First-principles data

compound  symmetry  case  theory  remark  result
monoclinic ordered Mg0.5Zn0.5Se0.5Te0.5  Cc  -  r²SCAN  -  hole eff. mass (directional harmonic avg.) 0.435 m_e
Li2HgGeS2Se2  Fmm2  +2% biaxial strain in the (001) plane, other dimensions held  GLLB-SC  doubtful  hole eff. mass (directional harmonic avg.) 1.213 m_e
monoclinic Na2H2Te  C2/c  -  sX-LDA  doubtful  hole eff. mass (directional harmonic avg.) 1.288 m_e
triclinic CH3N3O2Se  P-1  +0.8% (010) biaxial strain  HISS  doubtful  hole eff. mass (directional harmonic avg.) 3.722 m_e
CuC6F5  Cmcm  -  rev-vdW-DF2  doubtful  hole eff. mass (directional harmonic avg.) 1.201 m_e
rhombohedral SbRhF6  R-3  -  MS-PBEl  -  hole eff. mass (directional harmonic avg.) 4.841 m_e
PbMn2Cl6  P-31m  -1% uniaxial strain along [0001]  r²SCAN  doubtful  hole eff. mass (directional harmonic avg.) 1.389 m_e
YGaI2Cl2  P-1  -2% biaxial strain in the (001) plane  r²SCAN+rVV10  -  hole eff. mass (directional harmonic avg.) 0.726 m_e; strain energy 2.296 meV/atom; mean in-plane stress σ∥ (positive = tensile) -0.527 GPa